First-principles data

A neutral Te vacancy (site 3 of 7) in W2Mo2STe7 (P3m1) (36-atom cell, from the pure elements) was studied in rVV10, where its defect formation energy equals 2.40 eV.

Within r2SCAN, a neutral Cr-on-Ni antisite (Cr(Ni)) (next to 12 Ni) in CrNi3 (P4/mmm) (36-atom cell, Cr-rich) (remark: doubtful) is found to have a defect formation energy of -1.55 eV.

Within HSE06, a neutral Te vacancy (site 5 of 8) in Sn2BiSb3Te8 (Cm) (42-atom cell, from the pure elements) (remark: doubtful: it includes the strain energy of another functional's geometry) is found to have a defect formation energy of 1.63 eV.

A neutral Si vacancy (V(Si)) in ordered Ge0.2Si0.8 (I41/a) (40-atom cell, Si-rich) was studied in LDA (remark: doubtful: it includes the strain energy of another functional's geometry), where its defect formation energy equals 3.60 eV.

Within PET-MAD-S 1.6 (machine-learned potential), a neutral Ir-on-Sb antisite (Ir(Sb)) (4-fold site) in Sr2IrRh4Sb3 (P-4m2) (30-atom cell, from the pure elements) is found to have a defect formation energy of 1.76 eV.

A neutral H interstitial defect (H(i)) in HfTi2C2N (I4mm) (30-atom cell, from the pure elements) was studied in optPBE-vdW (remark: doubtful: it includes the strain energy of another functional's geometry), where its defect formation energy equals 1.26 eV.

Within r2SCAN+D3(BJ), a neutral S vacancy (next to 2 Mo and 1 Zr) in Zr2WMoS8 (Pmm2) (24-atom cell, from the pure elements) is found to have a defect formation energy of 2.48 eV.

Within r2SCAN, neutral interstitial Hf (Hf(i)) in HfTe (P-6m2) (36-atom cell, Te-rich) is found to have a defect formation energy of 7.07 eV.